First-principles data

GGA-PBEsol run on La2Al4Sn3Si (space group Amm2) finished: heat of formation = -0.29 eV/atom
GGA-PBEsol run on HfZr2Rh3 (space group Immm) finished: heat of formation = -0.84 eV/atom
optB88-vdW run on Ag2Au2AsP3O8 (space group Pm) (remark: doubtful: it includes the strain energy of another functional's geometry) finished: heat of formation = -0.92 eV/atom
PET-OMat-S (machine-learned potential) run on Pt6Ni5Si (space group Cmmm) finished: heat of formation = -0.22 eV/atom
r2SCAN meta-GGA run on TiNbAu8 (space group P4/m) finished: heat of formation = -0.18 eV/atom
rVV10 run on TaMo3S6Te2 (space group Cm) finished: heat of formation = -0.79 eV/atom
GGA-PBEsol run on IrPt2B2 (space group C2/m) finished: heat of formation = -0.19 eV/atom
PET-MAD-S 1.6 (machine-learned potential) run on Cu3AuIn8 (space group P422) finished: heat of formation = -0.05 eV/atom
PET-OMat-S (machine-learned potential) run on DyAu2Al2 (space group P4/nmm) finished: heat of formation = -0.72 eV/atom
PET-MAD-S 1.6 (machine-learned potential) run on Ru7Ir5 (space group P3m1) finished: heat of formation = -0.03 eV/atom
r2SCAN meta-GGA run on PdPt3In4 (space group Im-3m) finished: heat of formation = -0.50 eV/atom
r2SCAN meta-GGA run on Rb2InGaAs2O (space group Cm) finished: heat of formation = -0.95 eV/atom